Calculated properties

Q: What does r2SCAN give for A15 Mo3Ga?
A: The reflectance (450 nm) is 58 %, the reflectance (550 nm) is 59 %, the reflectance (633 nm) is 58 % and the reflectance (650 nm) is 58 %.

Q: What does r2SCAN give for Sr2Pd2Pt2P3 in I-4m2?
A: The reflectance (450 nm) is 41 %, the reflectance (550 nm) is 43 %, the reflectance (633 nm) is 47 % and the reflectance (650 nm) is 47 %.

Q: What does r2SCAN give for Y2Co2Ag in P4/mbm?
A: The reflectance (450 nm) is 53 %, the reflectance (550 nm) is 53 %, the reflectance (633 nm) is 55 % and the reflectance (650 nm) is 56 %.

Task: estimate the r2SCAN result for Ca2HfZrP4 in P2/m.
Answer: reflectance (450 nm) 28 %, reflectance (550 nm) 46 %, reflectance (633 nm) 45 % and reflectance (650 nm) 45 %

Q: What does r2SCAN give for LaCu2GaAl in I-4m2?
A: The reflectance (450 nm) is 52 %, the reflectance (550 nm) is 55 %, the reflectance (633 nm) is 54 % and the reflectance (650 nm) is 54 %.

Q: What does r2SCAN give for Sr3Pt4As4 in Pmmm?
A: The reflectance (450 nm) is 36 %, the reflectance (550 nm) is 39 %, the reflectance (633 nm) is 43 % and the reflectance (650 nm) is 44 %.

Task: estimate the r2SCAN result for Sr3Hg2 in P4/mbm.
Answer: reflectance (450 nm) 77 %, reflectance (550 nm) 67 %, reflectance (633 nm) 71 % and reflectance (650 nm) 71 %

Q: What does r2SCAN give for Zr4RhCd in P4/mmm?
A: The reflectance (450 nm) is 56 %, the reflectance (550 nm) is 58 %, the reflectance (633 nm) is 58 % and the reflectance (650 nm) is 58 %.

Q: What does r2SCAN give for Sc3ON2 in Immm?
A: The reflectance (450 nm) is 8 %, the reflectance (550 nm) is 3 %, the reflectance (633 nm) is 64 % and the reflectance (650 nm) is 69 %.

Q: What does r2SCAN give for EuIn4 in C2/m?
A: The reflectance (450 nm) is 66 %, the reflectance (550 nm) is 65 %, the reflectance (633 nm) is 64 % and the reflectance (650 nm) is 63 %.

Task: estimate the r2SCAN result for Au4Sn2BiSb in I4/mmm.
Answer: reflectance (450 nm) 85 %, reflectance (550 nm) 83 %, reflectance (633 nm) 78 % and reflectance (650 nm) 78 %

Task: estimate the r2SCAN result for Ni3PdZn4 in R-3m.
Answer: reflectance (450 nm) 46 %, reflectance (550 nm) 53 %, reflectance (633 nm) 58 % and reflectance (650 nm) 59 %

Q: What does r²SCAN+rVV10 give for Ag2SbSeS2 in Cmc2_1?
A: The reflectance (450 nm) is 31 %, the reflectance (550 nm) is 28 %, the reflectance (633 nm) is 26 % and the reflectance (650 nm) is 25 %.

Q: What does r2SCAN give for YHfAl in P4/nmm?
A: The reflectance (450 nm) is 46 %, the reflectance (550 nm) is 49 %, the reflectance (633 nm) is 60 % and the reflectance (650 nm) is 61 %.

Q: What does r2SCAN give for Ni2RhPt in I-4m2?
A: The reflectance (450 nm) is 65 %, the reflectance (550 nm) is 72 %, the reflectance (633 nm) is 73 % and the reflectance (650 nm) is 73 %.

Q: What does r2SCAN give for NbV2C in Cmcm?
A: The reflectance (450 nm) is 53 %, the reflectance (550 nm) is 53 %, the reflectance (633 nm) is 54 % and the reflectance (650 nm) is 54 %.

Task: estimate the r2SCAN result for LaAg7Zn5 in Imm2.
Answer: reflectance (450 nm) 64 %, reflectance (550 nm) 72 %, reflectance (633 nm) 76 % and reflectance (650 nm) 76 %

Task: estimate the r2SCAN result for TiCoRuZn in F-43m.
Answer: reflectance (450 nm) 55 %, reflectance (550 nm) 55 %, reflectance (633 nm) 50 % and reflectance (650 nm) 50 %

Task: estimate the r2SCAN result for Cu14AlSi in Amm2.
Answer: reflectance (450 nm) 62 %, reflectance (550 nm) 73 %, reflectance (633 nm) 76 % and reflectance (650 nm) 77 %

Task: estimate the r2SCAN result for Pd7InSb2P2 in I4/mmm.
Answer: reflectance (450 nm) 64 %, reflectance (550 nm) 67 %, reflectance (633 nm) 69 % and reflectance (650 nm) 70 %

Task: estimate the r2SCAN result for CaAgAu2 in P4/mmm.
Answer: reflectance (450 nm) 49 %, reflectance (550 nm) 67 %, reflectance (633 nm) 70 % and reflectance (650 nm) 70 %

Task: estimate the r2SCAN result for CaScNi4 in F-43m.
Answer: reflectance (450 nm) 51 %, reflectance (550 nm) 61 %, reflectance (633 nm) 58 % and reflectance (650 nm) 58 %

Q: What does r2SCAN give for Y4AlSe3 in Pm-3m?
A: The reflectance (450 nm) is 36 %, the reflectance (550 nm) is 32 %, the reflectance (633 nm) is 40 % and the reflectance (650 nm) is 42 %.

Q: What does r²SCAN+rVV10 give for Sr4Pd3Bi8 in P-4m2?
A: The reflectance (450 nm) is 36 %, the reflectance (550 nm) is 59 %, the reflectance (633 nm) is 66 % and the reflectance (650 nm) is 68 %.

Q: What does r2SCAN give for Sc3Ru2Ir in P4/mmm?
A: The reflectance (450 nm) is 38 %, the reflectance (550 nm) is 41 %, the reflectance (633 nm) is 41 % and the reflectance (650 nm) is 44 %.

Q: What does r²SCAN+rVV10 give for Sr2Pd3PtBi4 in P-4m2?
A: The reflectance (450 nm) is 38 %, the reflectance (550 nm) is 44 %, the reflectance (633 nm) is 54 % and the reflectance (650 nm) is 57 %.

Task: estimate the r2SCAN result for SrPdGa4 in Pmma.
Answer: reflectance (450 nm) 66 %, reflectance (550 nm) 63 %, reflectance (633 nm) 62 % and reflectance (650 nm) 63 %

Q: What does r2SCAN give for Tb2Ti3Si4 in P4_12_12?
A: The reflectance (450 nm) is 44 %, the reflectance (550 nm) is 47 %, the reflectance (633 nm) is 47 % and the reflectance (650 nm) is 47 %.

Q: What does r2SCAN give for MgZrSn in P4/nmm?
A: The reflectance (450 nm) is 48 %, the reflectance (550 nm) is 51 %, the reflectance (633 nm) is 52 % and the reflectance (650 nm) is 51 %.

Q: What does r2SCAN give for ScAu7Zn5 in Imm2?
A: The reflectance (450 nm) is 60 %, the reflectance (550 nm) is 66 %, the reflectance (633 nm) is 71 % and the reflectance (650 nm) is 72 %.

Task: estimate the r2SCAN result for Nb14S5 in Pnma.
Answer: reflectance (450 nm) 55 %, reflectance (550 nm) 57 %, reflectance (633 nm) 60 % and reflectance (650 nm) 60 %

Task: estimate the r2SCAN result for Rh3GeB in P4/mbm.
Answer: reflectance (450 nm) 53 %, reflectance (550 nm) 53 %, reflectance (633 nm) 54 % and reflectance (650 nm) 55 %